Simulation summary

| Crystal | Space group | System | Functional | Net moment [μB per atom] |
|---|---|---|---|---|
| FeCoPt₂(110) slab | Pmmm | 8.7 Å slab | DFT-PBEsol | 1.39 |